{"formula": "ordered Pt2Ge0.2Si0.8", "sg": "C2/m, #12", "xc": "r2SCAN+SOC", "remark": "doubtful: it includes the strain energy of another functional's geometry", "ΔH_f [eV/atom]": -0.7}
{"formula": "Hf5Co4Zn", "sg": "P4/mmm", "case": "(110) surface, 6.7 Å film", "xc": "DFT-PBEsol", "avg. NN distance r_NN [Å]": 2.611, "vertical distance between the film's topmost and bottommost nuclei [Å]": 4.665, "closest atom–atom distance [Å]": 2.491}
{"formula": "ordered YAs0.75Sb0.25", "sg": "Cmmm, #65", "case": "V_As^0 defect (site 1 of 2), 32-atom supercell, elemental reference states", "xc": "DFT-PBEsol", "defect formation enthalpy ΔH_f [eV]": 3.5}
{"formula": "MoBiO4", "sg": "Pnc2", "case": "(010) surface, 5.4 Å film", "xc": "DFT-r2SCAN", "remark": "doubtful: differences from other cells or methods may come from unequal k-meshes, smearings or other settings", "largest atomic spin magnetic moment [μ_B]": 0.425}
{"formula": "Ti3SiO", "sg": "Cmcm, #63", "case": "As_Si defect, site fraction 1/6", "xc": "DFT-r2SCAN", "mean density of states in a window of roughly ±0.4 eV centred on E_F [states/eV per atom]": 0.481}
{"formula": "(010)-oriented AgCu9 surface", "sg": "C2/m, #12", "case": "7.2 Å thick", "xc": "EAM (force field)", "surface energy per unit area [J/m^2]": 1.3}
{"formula": "CaOBr", "sg": "C2/m, #12", "case": "2D sheet, 3-layer", "xc": "rVV10", "cleavage energy [J/m^2]": 0.3}
{"formula": "(10-10)-oriented MgGdAg surface", "sg": "P-62m, #189", "case": "6.6 Å thick", "xc": "PBEsol+SOC", "remark": "not the ground state; doubtful: the cell's symmetry or starting geometry may have kept it from a lower structure", "work function φ [eV]": 3.3}
{"formula": "RbAmCO5", "sg": "P6_3/mmc, #194", "case": "V_C^0 defect, 48-atom supercell, elemental reference states", "xc": "N12", "remark": "doubtful: it includes the strain energy of another functional's geometry", "defect formation enthalpy ΔH_f [eV]": 6.7}
{"formula": "V4MoWNi2", "sg": "Cmmm", "xc": "DFT-HSE06", "average volume per atom [Å³/atom]": 13}
{"formula": "K4Ru2OCl10 (tetrapotassium decachloro-μ-oxodiruthenate)", "sg": "I4/mmm, #139", "case": "Te_Cl defect (1-fold site), site fraction 1/20", "xc": "BEEF-vdW", "remark": "doubtful: it includes the strain energy of another functional's geometry", "ΔE_sub [eV]": 2.4}
{"formula": "Hf3Pt4Si4", "sg": "C2/m, #12", "case": "Ge_Si defect (next to 3 Hf and 6 Pt), site fraction 1/12", "xc": "DFT-PBEsol", "mean density of states in a window of roughly ±0.4 eV centred on E_F [states/eV per atom]": 0.320}